First-principles data

Sc4Co3Zn (space group P4/mmm), Ag at the Zn position (Ag_Zn), 1-in-4 replacement | SOGGA (remark: doubtful) | net μ_spin per cell: 2.844 Bohr magnetons
CdZnI4 (space group P-4m2), Te substituting for I (next to 2 Cd), 1 in 16 | rVV10 | net μ_spin per cell: 1 Bohr magnetons | max. atomic spin moment ms: 0.455 Bohr magnetons
Na3MoCl6 (space group P-31c), Nb at the Mo position (Nb_Mo), 1-in-4 replacement | r2SCAN meta-GGA | net μ_spin per cell: 11 Bohr magnetons | max. atomic spin moment ms: 2.293 Bohr magnetons
Ca2AlGeP (space group P21/m), neutral Al vacancy, 30-atom cell | r2SCAN meta-GGA (remark: doubtful: the moment doesn't fit the electron count, so bands are partly filled on this k-mesh) | net μ_spin per cell: 0.571 Bohr magnetons | max. atomic spin moment ms: 0.184 Bohr magnetons
ordered CdS0.875Se0.125 (space group Pmm2), Cu at the Cd position (Cu_Cd) (site 2 of 6), 1-in-16 replacement | DFT-LDA (remark: doubtful: the moment doesn't fit the electron count, so bands are partly filled on this k-mesh) | net μ_spin per cell: 0.799 Bohr magnetons | max. atomic spin moment ms: 0.256 Bohr magnetons
theta-Al2O3, W at the Al position (W_Al) (4-fold site), 1-in-12 replacement | r2SCAN+D3(BJ)-ATM | net μ_spin per cell: 3 Bohr magnetons | max. atomic spin moment ms: 1.501 Bohr magnetons
Ba2LaTaO6 (space group C2/m), Rb at the Ba position (Rb_Ba), Rb doping level: 25% | mTASK | net μ_spin per cell: 1 Bohr magnetons | max. atomic spin moment ms: 0.603 Bohr magnetons
TiCoPtAl (space group R3m), Pd at the Pt position (Pd_Pt), 1-in-8 replacement | DFT (PBEsol) | net μ_spin per cell: 0.001 Bohr magnetons | max. atomic spin moment ms: 1.240 Bohr magnetons
rhombohedral BiFeO3, Hf at the Fe position (Hf_Fe), 1-in-6 replacement | DFT (PBEsol) (remark: doubtful: the moment doesn't fit the electron count, so bands are partly filled on this k-mesh) | net μ_spin per cell: 4.546 Bohr magnetons | max. atomic spin moment ms: 3.611 Bohr magnetons
InSb (space group P3m1), Te at the In position (Te_In), 1-in-18 replacement | r2SCAN meta-GGA (remark: doubtful: the moment doesn't fit the electron count, so bands are partly filled on this k-mesh) | net μ_spin per cell: 0.750 Bohr magnetons | max. atomic spin moment ms: 0.207 Bohr magnetons
scheelite LuVO4, Gd at the Lu position (Gd_Lu), 1-in-4 replacement | DFT (PBEsol) | net μ_spin per cell: 7 Bohr magnetons | max. atomic spin moment ms: 6.814 Bohr magnetons
MgZn2O3 (space group P3m1), Ag substituting for Zn (site 4 of 4), 1 in 16 | rev-vdW-DF2 | net μ_spin per cell: 0.983 Bohr magnetons | max. atomic spin moment ms: 0.275 Bohr magnetons